Calculated properties

| Crystal | Space group | Theory | Remark | Electron effective mass [m_0] |
|---|---|---|---|---|
| AgCdAlTe3 | Cm | r2SCAN+rVV10 | - | 0.13 |
| SnGeSi2O8 | Cmm2 | DFT (PBEsol) | - | 0.31 |
| MgZn4S2Se3 | R3m | DFT (PBEsol) | - | 0.13 |
| PbCd5Te6 | R3 | optPBE-vdW | - | 0.13 |
| BaPdO3 | C2/m | r2SCAN meta-GGA | doubtful | 1.16 |
| Cd2Mg3S3Se2 | R3m | r2SCAN meta-GGA | - | 0.20 |
| NaAgNb6O16 | C2 | DFT (PBEsol) | - | 1.47 |
| Y4Se3O4 | Amm2 | r2SCAN+D3(BJ)-ATM | - | 0.16 |